Calculated properties

SrMoW5S8 (P1) / SCAN+rVV10 / D(E) averaged from about 0.4 eV below to about 0.4 eV above E_F 0.392 states/eV per atom